Calculated properties

Cs4TlBr5 (space group I4), +1% biaxial strain in the (001) plane; HLE16; mean electronic relative permittivity: 2.235; long-wavelength refractive index (mean over directions): 1.495; birefringence (extraordinary less ordinary index): 0.002